{"formula": "β-Ga2O3", "sg": "C2/m", "case": "Ti on Ga's site next to interstitial H, on the Ga site with 6 O neighbours at a mean 2.00 Å, net spin 0 μB at charge +2 and 1 μB at charge +1, in a metastable form at charge +1", "xc": "r2SCAN", "remark": "the pair isn't bound at some charges; the host also self-traps holes; from an extrapolated curve; such barriers missed their lab check, and real ones can be far lower", "nonradiative hole capture barrier in the Marcus approximation, charge state +1 before capture [eV]": 0.90}
{"formula": "C", "sg": "Fd-3m", "case": "interstitial B, net spin 1 μB at charge 0 and 0 μB at charge -1", "xc": "r2SCAN", "remark": "the same atoms are lower as another defect; may be a broken-symmetry spin state; it has rearranged away from the named sites; other motions may carry the capture; such barriers missed their lab check, and real ones can be far lower", "non-radiative electron-capture barrier by Marcus theory, starting from charge state 0 [eV]": 1.51}